Computed values

## HfF4(100) slab with one more HfF4 unit, ligand transfer F* + Hhfac → hfac* + HF, which hands hfac to the added Hf atom (originally bonded to 6 F), A = 1.52 nm² per surface cell
r²SCAN+rVV10 results
O-Hf distance at the transition state (a bond that the reaction forms): 1.99 Å
H-F distance at the transition state (a bond that the reaction forms): 0.96 Å
H-O distance at the transition state (a bond that the reaction breaks): 2.09 Å
F-Hf distance at the transition state (a bond that the reaction breaks): 2.24 Å
lower bound on the transition state's imaginary frequency: 215 cm-1